Calculated properties

formula & symmetry & system & theory & remark & result \\
\hline
FeMnSe$_{2}$ & P$\bar{3}$m1, #164 & - & DFT-PBE & - & mean Fermi velocity 2.739 10⁵ m/s; largest spin moment on one atom 3.824 μB \\
Janus SSeSn & P3m1, #156 & neutral interstitial F (F$_{i}$), 27-atom cell, chemical potentials of the pure elements & TPSS & doubtful: it includes the strain energy of another functional's geometry & formation energy -0.98 eV \\
AsSbSeTe$_{2}$ & R3m, #160 & 2D form, 1-layer slab & DFT (LDA) & doubtful: it includes the strain energy of another functional's geometry & formation energy -0.06 eV per atom \\
L10 FeNi & P4/mmm, #123 & (101) surface, film thickness 8.2 Å & SevenNet-0 (machine-learned potential) & - & surface energy 1.74 J/m² \\